GeSi2N4 (P21/m), O substituting for N (site 3 of 4), 1 in 16 by r2SCAN → total spin magnetic moment of the cell 1 μ_B, largest on-site spin moment 0.337 μ_B
ZrO2 (P42/nmc), (100) surface, 10.8 Å film by PBEsol → computed bandgap energy 3.46 eV [observed: bulk ZrO2 (tetragonal, P42/nmc): band gap 5.8 eV]
HgSO₄, Ga_{Hg} center in a sheet, 1 out of 4 by SevenNet-l3i5 (machine-learned potential) → substitution energy E_sub -3.04 eV
Pb3SSeTe (P3m1), (11-20) surface, 6.5 Å film by r2SCAN (remark: doubtful: it includes the strain energy of another functional's geometry) → specific surface energy 0.45 J/m^2
VO₂, thin film exposing the (100) face, approximately 9 Å thick, with Se on the outermost O sites by PBEsol+U → net magnetization 0.42 μB per atom
Zr₂N (P4₂/mnm, #136) by r2SCAN+rVV10 → N(E) within ~0.4 eV of E_F 0.459 states/eV per atom
Mg₃SnPb₂S₃Se₃ (Cm, #8) by PBE (remark: doubtful) → electron effective mass m* 0.29 m0
InAlNSb(112̄0) (P3m1, #156), thickness t = 5.8 Å by PBEsol → work function Φ 4.77 eV
TaSe₂ (P6₃/mmc, #194), As_{Se} center, 1 out of 16 by optB88-vdW → N(E) within ~0.4 eV of E_F 0.664 states/eV per atom
CdI2-type SnSe₂, 2D form, 1-layer by PBEsol+D3(BJ) → orientationally averaged effective hole mass (harmonic average) 0.352 m0
CoNiGeSi(010) (Pmc2₁, #26), thickness t = 5.7 Å by PBE → work function Φ 4.44 eV
PdNi₅ (C2/m, #12) by MACE-MPA-0 (machine-learned potential) → formation enthalpy 0.04 eV per atom
InGaAlAs₃(112̄0) (P3m1, #156), thickness t = 6.2 Å by PBEsol+D3 (remark: doubtful: it includes the strain energy of another functional's geometry) → specific surface energy 0.84 J/m^2
beta′-ZnAu, neutral V_{Au} center, Au-rich limit, 32-atom supercell by PBEsol → ΔE_f 0.64 eV
wurtzite AlN (P63mc), (10-10) surface, 10.8 Å film by PET-OMAD-S (machine-learned potential) → specific surface energy 2.25 J/m^2
ordered In₀.₅Ga₀.₅N (R3m, #160) by PBEsol → cell parameter a 3.347 angstrom, unit-cell parameter c 16.53 angstrom
ordered Ga₀.₆Al₀.₄As₀.₄Sb₀.₆(010) (Cm, #8), thickness t = 6.3 Å by PBEsol → VBM depth below vacuum 4.92 eV
MnNiCl₄, In_{Mn} center in a sheet, 25% In doping by PBE → conduction band minimum below the vacuum level 5.10 eV
C11b NbSi₂, Mo_{Nb} center, 1 out of 9 by PET-OMat-S (machine-learned potential) → substitution energy E_sub -0.22 eV
Al, thin film exposing the (0001) face, approximately 7 Å thick, with In on the outermost Al sites by PBEsol (remark: doubtful) → N(E) within ~0.2 eV of E_F 0.420 states/eV per atom
MgAs₂O₆(100) (P4₂/mnm, #136), thickness t = 4.5 Å by PBEsol → VBM depth below vacuum 8.41 eV
ordered Sc₀.₅In₀.₂₅Al₀.₂₅N (Pmmm, #47) by r2SCAN → electron effective mass m* 0.32 m0
monoclinic Ag₂CO₃(001), thickness t = 5.0 Å by LAK → conduction band minimum below the vacuum level 4.26 eV
In₂Ga₄As₅Sb (Cm, #8) by PBEsol → cell parameter a 15.42 angstrom, unit-cell parameter b 4.137 angstrom, unit-cell parameter c 9.949 angstrom, conventional unit-cell parameter β 105.9 deg